DFT results

GaIn5N6 (space group P-4m2, no. 115) / GFN1-xTB (tight binding) / volume: 16.5 Å³ per atom
beta-Si3N4 (space group P63/m), neutral N vacancy (site 1 of 2), 28-atom cell / PBE+D3 / theoretical widest gap near the Fermi level: 2.282 eV / theoretical gap between filled and empty levels: 0.000 eV [measured: undoped Si3N4 (amorphous): band gap = 5.0 eV (approximate value)]
MgO5TiZr (space group Amm2, no. 38) / LAK (remark: doubtful: it includes the strain energy of another functional's geometry) / formation energy: -3.44 eV per atom
NbS4W (space group P-6m2, no. 187) / r²SCAN+rVV10 (remark: doubtful) / density of states within about 0.4 eV of the Fermi level: 0.352 states/eV per atom
güggenite (Cu2MgO3), (100) surface, 6.1-Å-thick slab / PBE / density of states within about 0.2 eV of the Fermi level: 0.501 states/eV per atom / spin polarisation near the Fermi level: 71.91 % / largest spin moment on one atom: 0.385 μB
ordered Sn0.5Si0.5C (space group P3m1, no. 156), neutral missing Si atom (site 1 of 3), 36-atom simulation cell / PBE / mean outward shift of the defect site's first shell of neighbours: 0.469 Å / largest shift of a host atom: 0.558 Å
CN3Ti4 (space group Cmmm, no. 65), neutral missing N atom (site 1 of 2), 32-atom supercell, referenced to the pure elements / PBEsol / formation energy: 2.90 eV
MoN2V (space group P6_3/mmc, no. 194), neutral vanadium-on-Mo antisite, 32-atom supercell, referenced to the pure elements / PET-OMat-S (machine-learned potential) / formation energy: -1.16 eV